First-principles data

At the PBE level, a 2D sheet of Ga₆Se₅Te shows a mixing energy relative to isostructural GaTe and GaSe sheets of 5.663 meV per atom.